crystal & case & functional & remark & log10 of the diffusivity's Arrhenius prefactor in cm²/s (charge +2, 100 to 400 °C) \\
\hline
O vacancy in amorphous In–Ga–O with a cation ratio In:Ga of 2:1 & simulation cell of 180 atoms, sample ID 8 & r2SCAN + transition-state theory & a learned potential made the glass; not checked against measurements & -2.7 \\